Calculations on W(Ta) Σ3 (111)/[1-10] symmetric tilt grain boundary, bcc W host with Ta at the boundary (one solute per 0.70 nm² of boundary area) with RPBE (remark: the same calculation in r2SCAN missed its lab check) yield an energy change on moving the solute from a substitutional site in bulk W to the most stable segregation site of -0.19 eV.